First-principles data

Compound, Case, Functional, Remark, Result
surface reaction SiF4(ad) → SiF3(ad) + F(ad) on the Si termination of tetragonal WSi2(112) in the presence of preadsorbed Si (14.5 atoms per nm²), 1.24 nm² cell, harmonic transition-state theory on r²SCAN+rVV10//rev-vdW-DF2, "the same calculation in rev-vdW-DF2 missed its lab check on clean surfaces' barriers; an adsorbed state may be short-lived; the barrier may be far too high, as the path may not begin at the reactant's lowest pose; the search may have missed a lower arrangement of the layer; DFT didn't follow the whole path", lg(k_fwd/s⁻¹) at 200 °C 3.8; lg(k_fwd/s⁻¹) at 300 °C 5.1; lg(k_fwd/s⁻¹) at 400 °C 6.1
fluorine loss from adsorbed SiF2I2 (SiF2I2* → SiFI2* + F*) on the Mo/Si-terminated (110) slab of tetragonal MoSi2, -, harmonic transition-state theory on rev-vdW-DF2, "this method missed its lab check on barriers; the barrier may be too low, as DFT didn't follow the whole path", "lg(k_fwd/s⁻¹) at 200 °C 4.6; lg(k_fwd/s⁻¹) at 300 °C 6.0; lg(k_fwd/s⁻¹) at 400 °C 7.0; log10 of the reverse rate constant in s⁻¹ at 300 °C, per site at unit coverages 2.3; log10 of the reactive sticking coefficient at 300 °C 0.0"
reaction Al(CH2CHCH2)(N(CH3)2)2* → Al(CH2CHCH2)(N(CH3)2)* + N(CH3)2* on Al-terminated Ni2Al3(10-11), -, harmonic transition-state theory on r²SCAN+rVV10//rev-vdW-DF2, the same calculation in rev-vdW-DF2 missed its lab check on barriers, "lg(k_fwd/s⁻¹) at 200 °C 5.9; lg(k_fwd/s⁻¹) at 300 °C 7.1; lg(k_fwd/s⁻¹) at 400 °C 8.0; log10 of the reverse rate constant in s⁻¹ at 300 °C, per site at unit coverages 1.1; log10 of the reactive sticking coefficient at 300 °C 0.0"
CH3OH(a) → CH3O(a) + H(a) on the Mo(110) surface with a preadsorbed chlorine density of 8.9 atoms/nm², 1.12 nm² cell, harmonic transition-state theory on optB88-vdW//rev-vdW-DF2, the same calculation in rev-vdW-DF2 missed its lab check on clean surfaces' barriers, "lg(k_fwd/s⁻¹) at 200 °C 3.0; lg(k_fwd/s⁻¹) at 300 °C 4.2; lg(k_fwd/s⁻¹) at 400 °C 5.1; log₁₀ of the reaction probability per gas-surface collision at 300 °C, without blocking by the layer -8.3"